Calculated properties

| Compound | Space group | Method | Remark | Enthalpy of formation [eV atom⁻¹] |
|---|---|---|---|---|
| GeSi$_2$N$_4$ | No. 6 | r2SCAN meta-GGA | doubtful: it includes the strain energy of another functional's geometry | -0.9 |